r2SCAN+rVV10 predicts that Zr(NMe2)4 adsorbed on dried amorphous SiO2, with strained, exposed Si and 1.4 free OH per nm² (not dissociated, surface concentration 0.69E14 cm-2) (remark: one small patch, and a learned potential made the glass; the surface is metastable, as it has a lower form) has a surface deformation energy of 3.52 eV, an adsorbate preparation energy of 2.10 eV, an E_int between the deformed adsorbate and surface of -9.54 eV and a nonlocal correlation contribution to the adsorption energy (dispersion) of -0.75 eV. r2SCAN+rVV10 predicts that atomic Cl adsorbed on chlorinated α-Al2O3(0001), with 5.1 terminal Cl and 5.1 bridging OH per nm² (coverage of 0.73 nm⁻²) has a surface deformation energy of 0.27 eV, an E_int between the deformed adsorbate and surface of -1.12 eV, a nonlocal correlation contribution to the adsorption energy (dispersion) of -0.17 eV, a change in zero-point energy upon adsorption of 0.02 eV and a top harmonic vibrational wavenumber of the adsorbate of 171 1/cm. r2SCAN+rVV10 predicts that SiCl₄ adsorbed on bare Ge(111), with adatoms and rest atoms (2×2) (not dissociated, surface concentration 0.60E14 cm-2) (remark: at best metastable, as a reacted form is lower in r2SCAN+rVV10) has a surface deformation energy of 0.00 eV, an adsorbate preparation energy of 0.00 eV, an E_int between the deformed adsorbate and surface of -0.48 eV, a nonlocal correlation contribution to the adsorption energy (dispersion) of -0.32 eV, a change in zero-point energy upon adsorption of 0.01 eV and a top harmonic vibrational wavenumber of the adsorbate of 613 1/cm. r2SCAN+rVV10 predicts that ZrCl₄ adsorbed on Si(100)-(2×1) with one OH and one H per dimer, all OH on the same side of the row (not dissociated, surface concentration 0.85E14 cm-2) has a surface deformation energy of 0.26 eV, an adsorbate preparation energy of 0.54 eV, an E_int between the deformed adsorbate and surface of -2.05 eV, a nonlocal correlation contribution to the adsorption energy (dispersion) of -0.43 eV, a change in zero-point energy upon adsorption of 0.02 eV and a top harmonic vibrational wavenumber of the adsorbate of 381 1/cm.